formula, case, theory, remark, ground-state q_Bader(W) [e], "W Bader charge (core-hole state, incl. hole charge) [e]"
W(110)-(2×1) with 0.5 ML of O in threefold hollow sites, "surface W atom (bonded to 2 O, H and 10 W; 1.2 Å below the adsorbate-free surface's top heavy atom; one of 2 alike) beside the adsorbed product of the step H2 → H* + H* (H2 dissociates at a bond to H), coverage 0.88 per nm²", r²SCAN on r²SCAN+rVV10 geometries, the product may have lower forms, 0.76, 0.20